Formula	Space group	Theory	Average distance from Ge to its 2 nearest neighbors [Å]	Average distance from Si to its 2 nearest neighbors [Å]
SiGe5C4	Cm	r2SCAN meta-GGA	2.076	1.910